Computed values

Formula; Space group; System; Functional; Remark; Result
rutile GeO2; P42/mnm; Er-on-Ge substitution, chemical potentials referenced to the elemental phases; rev-vdW-DF2 with HSE06 band edges; "the guest's 4f shell is frozen; not checked against measurements"; "midgap formation energy -1.22 eV; stable charge state q at midgap EF -1 e"
Zn4SeS3; P-43m; Ge-on-Se substitution, ordered alloy, elemental reference states for all atomic chemical potentials; rev-vdW-DF2 with HSE06 band edges; not checked against measurements; "midgap formation energy 3.85 eV; stable charge state q at midgap EF 0.00 e"
GaAl3P4; P-43m; Pt-on-Ga substitution, ordered alloy, elemental reference states for all atomic chemical potentials; r2SCAN with HSE06 band edges; not checked against measurements; "midgap formation energy 2.10 eV; stable charge state q at midgap EF 0.00 e"
MgZnSe2; P-4m2; Sn-on-Zn substitution, ordered alloy, elemental reference states for all atomic chemical potentials; hybrid DFT (HSE06); not checked against measurements; "midgap formation energy 2.06 eV; stable charge state q at midgap EF 1 e; formation energy at the VBM for charge state +2 -0.74 eV; formation energy at the VBM for charge state +1 0.59 eV; formation energy at the VBM for charge state 0 2.22 eV"
tetragonal PbTiO3; -; Be-on-Pb substitution, chemical potentials referenced to the elemental phases; hybrid DFT (HSE06); not checked against measurements; "midgap formation energy -1.88 eV; stable charge state q at midgap EF 0.00 e; formation energy at the VBM for charge state 0 -1.88 eV"
ordered inverse spinel Zn2SnO4; P4122; Y-on-Sn substitution, chemical potentials referenced to the elemental phases; r2SCAN with HSE06 band edges; not checked against measurements; "midgap formation energy -2.74 eV; stable charge state q at midgap EF -1 e"
Si2CN4; Aea2; Ni interstitial, chemical potentials referenced to the elemental phases; rev-vdW-DF2 with HSE06 band edges; "a lower state may be missing; not checked against measurements"; "midgap formation energy 2.20 eV; stable charge state q at midgap EF 0.00 e"
cubic SrTiO3; Pm-3m; Rh-on-Sr substitution, chemical potentials referenced to the elemental phases; r2SCAN with HSE06 band edges; not checked against measurements; "midgap formation energy 6.91 eV; stable charge state q at midgap EF 1 e"
rhombohedral Sb2Te3; -; I-on-Te substitution, Wyckoff position 6c, 3-fold coordinated by Sb, mean distance 3.00 Å, elemental reservoirs; hybrid DFT (HSE06); "an unsure finite-size correction; not checked against measurements"; "midgap formation energy 0.06 eV; formation energy at the VBM for charge state +1 -0.17 eV"
Al8SbAs7; F-43m; Ni interstitial, ordered alloy, elemental reference states for all atomic chemical potentials; hybrid DFT (HSE06); "a lower state may be missing; a hybrid suits this metal reservoir poorly; not checked against measurements"; "midgap formation energy 0.96 eV; stable charge state q at midgap EF 0.00 e; formation energy at the VBM for charge state +1 0.24 eV; formation energy at the VBM for charge state 0 0.96 eV"
InAl3P4; P-43m; Be-on-Al substitution, ordered alloy, elemental reference states for all atomic chemical potentials; r2SCAN with HSE06 band edges; not checked against measurements; "midgap formation energy 1.12 eV; stable charge state q at midgap EF -1 e"
In3AlAs4; P-43m; Be on In's site, an ordered alloy, with the pure elements as reservoirs; rev-vdW-DF2 with HSE06 band edges; not checked against measurements; "midgap formation energy 0.21 eV; stable charge state q at midgap EF -1 e"
GaAlSb2; P-4m2; interstitial Ta, an ordered alloy, with the pure elements as reservoirs; rev-vdW-DF2 with HSE06 band edges; "a lower state may be missing; not checked against measurements"; "midgap formation energy 3.34 eV; stable charge state q at midgap EF 1 e"
ferroelectric LiNbO3; R3c; Sr-on-Nb substitution, dopant-favourable growth limit, (Δμ_Sr, Δμ_Nb) = (-6.12, -7.72) eV with respect to the elements; r2SCAN with HSE06 band edges; "not converged with the cell's size; not checked against measurements"; midgap formation energy 3.76 eV
rocksalt PbSe; Fm-3m; Hf-on-Pb substitution, chemical potentials referenced to the elemental phases; r2SCAN+rVV10 with HSE06 band edges; not checked against measurements; "midgap formation energy -2.15 eV; stable charge state q at midgap EF 2 e"
MgAl2O4 spinel; -; Zn-on-Al substitution, chemical potentials referenced to the elemental phases; hybrid DFT (HSE06); "a lower state may be missing; not checked against measurements"; "midgap formation energy 4.64 eV; stable charge state q at midgap EF -1 e; formation energy at the VBM for charge state +1 6.09 eV; formation energy at the VBM for charge state 0 6.83 eV; formation energy at the VBM for charge state -1 8.23 eV"
YAl3N4; Cm; K on Al's site, an ordered alloy, on the 2a site with 4 N neighbours at a mean 1.95 Å, with the pure elements as reservoirs; r2SCAN with HSE06 band edges; not checked against measurements; "midgap formation energy 6.05 eV; stable charge state q at midgap EF -2 e"
monoclinic HfO2; P21/c; Pb on Hf's site, with the pure elements as reservoirs; hybrid DFT (HSE06); "a hybrid suits this metal reservoir poorly; not checked against measurements"; "midgap formation energy 9.19 eV; stable charge state q at midgap EF 0.00 e; formation energy at the VBM for charge state 0 9.19 eV; formation energy at the VBM for charge state -2 15.61 eV"
tetragonal BaTiO3; -; Au-on-Ti substitution, chemical potentials referenced to the elemental phases; rev-vdW-DF2 with HSE06 band edges; "the perfect host is probably unstable at 0 K; not checked against measurements"; "midgap formation energy 10.32 eV; stable charge state q at midgap EF -1 e"
HfZrO4; P-1; Sc-on-Hf substitution, ordered alloy, elemental reference states for all atomic chemical potentials; r2SCAN with HSE06 band edges; not checked against measurements; "midgap formation energy 1.01 eV; stable charge state q at midgap EF -1 e"
luzonite-type Ga3AlAs4; -; Au interstitial, ordered alloy, elemental reference states for all atomic chemical potentials; r2SCAN with HSE06 band edges; "a lower state may be missing; not checked against measurements"; "midgap formation energy 2.52 eV; stable charge state q at midgap EF 1 e"
As2Se3; C2/m; Sc on As's site, on the 4i site with 6 Se neighbours at a mean 2.68 Å, with the pure elements as reservoirs; rev-vdW-DF2 with HSE06 band edges; not checked against measurements; "midgap formation energy -3.93 eV; stable charge state q at midgap EF 0.00 e"
Al2SbAs; P-4m2; Si-on-As substitution, ordered alloy, elemental reference states for all atomic chemical potentials; rev-vdW-DF2 with HSE06 band edges; not checked against measurements; "midgap formation energy 1.54 eV; stable charge state q at midgap EF -1 e"
galena (PbS); Fm-3m; Pt interstitial, chemical potentials referenced to the elemental phases; hybrid DFT (HSE06); "a lower state may be missing; a hybrid suits this metal reservoir poorly; not checked against measurements"; "midgap formation energy 0.96 eV; stable charge state q at midgap EF 0.00 e; formation energy at the VBM for charge state 0 0.96 eV"
trigonal YOF; -; Se-on-F substitution, chemical potentials referenced to the elemental phases; r2SCAN with HSE06 band edges; not checked against measurements; "midgap formation energy 7.89 eV; stable charge state q at midgap EF -1 e"
hexagonal La2O3; P-3m1; Mg on La's site, with the pure elements as reservoirs; rev-vdW-DF2 with HSE06 band edges; not checked against measurements; "midgap formation energy 3.07 eV; stable charge state q at midgap EF -1 e"
Al4Sb3As; P-43m; Si interstitial, ordered alloy, elemental reference states for all atomic chemical potentials; rev-vdW-DF2 with HSE06 band edges; "a lower state may be missing; not checked against measurements"; "midgap formation energy 2.20 eV; stable charge state q at midgap EF 2 e"
Ga3AlP4; P-43m; I on P's site, an ordered alloy, with the pure elements as reservoirs; r2SCAN with HSE06 band edges; "not converged with the cell's size; not checked against measurements"; "midgap formation energy 2.38 eV; stable charge state q at midgap EF 2 e"